Simulation summary

Within B3LYP, Ag4Si2SeSTe4 [Cm] (remark: doubtful: it includes the strain energy of another functional's geometry) is found to have an energy of mixing from Ag2SiSeTe2 and Ag2SiSTe2 in the Cmc21 structure of 0.865 meV/atom.